| crystal | symmetry | case | theory | remark | equilibrium activation energy of diffusion by Nb vacancies, from its most stable site (Nb-rich) [eV] | equilibrium activation energy of diffusion by N vacancies, from its most stable site (Nb-rich) [eV] | equilibrium activation energy of diffusion by Nb vacancies, from its most stable site (N-rich) [eV] | equilibrium activation energy of diffusion by N vacancies, from its most stable site (N-rich) [eV] |
|---|---|---|---|---|---|---|---|---|
| NbN | P-6m2, #187 | Pt impurity, rich limits from the elemental reference phases or the onset of spontaneous vacancy formation, neglecting secondary compound phases | PBEsol on r²SCAN geometries | the same calculation in r2SCAN missed its lab check | 5.96 | 6.66 | 3.30 | 14.64 |